Computed values

PBE+D3(BJ) run on TaSTe (R3m), sheet, number of layers: 2 finished: cleaving energy = 0.64 J m⁻²
PBE+D3(BJ) run on 3R-molybdenum diselenide, sheet, number of layers: 1 finished: cleaving energy = 0.56 J m⁻²
SevenNet-l3i5+D3(BJ) (machine-learned potential) run on GaNbS2Se2 (Pm), sheet, 1 layer finished: cleaving energy = 0.48 J m⁻²
rev-vdW-DF2 run on TaWMo2S8 (Cm), sheet, number of layers: 2 finished: cleaving energy = 0.42 J m⁻²
PBE+D3(BJ) run on antimony triselenide (Sb2Se3) (Pnma), sheet, number of layers: 1 finished: cleaving energy = 0.55 J m⁻²
PBE+D3(BJ) run on CdCl2-type cadmium bromide (R-3m), sheet, number of layers: 1 finished: cleaving energy = 0.20 J m⁻²
LDA run on Ge2SSe (Pmc21), sheet, 2 layers finished: cleaving energy = 0.55 J m⁻²
PBE+D3(BJ) run on Pt4S3Se4Te (Pm), sheet, number of layers: 2 finished: cleaving energy = 0.72 J m⁻²
PBE+D3(BJ) run on Ta2PdS6 (C2/m), sheet, 2 layers finished: cleaving energy = 0.54 J m⁻²
PET-MAD-S 1.6+D3(BJ) (machine-learned potential) run on monoclinic InSe (C2/m), sheet, 2 layers finished: cleaving energy = 0.44 J m⁻²
PBE+D3(BJ) run on H2P2ZrO6 (P-3m1), sheet, number of layers: 2 finished: cleaving energy = 0.30 J m⁻²
r2SCAN+D3(BJ) run on BiSb3Se4Te2 (Pm), sheet, number of layers: 1 finished: cleaving energy = 0.32 J m⁻²